Li2BaTa2O7 (I4/mmm), +0.75% uniaxial strain along [110] / vdW-DF-cx / hole mass (harmonic mean over directions): 1.401 m_e
ZrNbSi2 (Pm) / MACE-MPA-0 (machine-learned potential) (remark: without LO-TO splitting) / top optical phonon: 385 cm⁻¹